{"formula": "monoclinic CoGe", "sg": "C2/m", "case": "(100) surface, 11.4 Å film", "xc": "DFT (PBEsol)", "work function [eV]": 4.6}